First-principles data

cubic C(110) grown on orthorhombic MgSiN2(010) by r2SCAN+rVV10 with HSE06 band edges -> valence offset (film less substrate) 1.92 eV, conduction offset (film less substrate) 1.63 eV
2D heterostructure PtSTe/MoSSe by r2SCAN+rVV10 -> binding energy 16.0 meV/Å², spacing 3.75 Å, interface dipole -0.0532 eV
Fm-3m Pt(111) on F-43m BeSe(110), fit 2 by r2SCAN+rVV10 with HSE06 band edges (remark: this method failed a lab check: a barrier's change between two metals on one substrate) -> electron barrier 1.73 eV, hole barrier 1.61 eV
fcc Ag(111)/rhombohedral YOF(0001) by r2SCAN+rVV10 with HSE06 band edges (remark: this method failed a lab check: a barrier's change between two metals on one substrate) -> electron barrier 3.08 eV, hole barrier 3.58 eV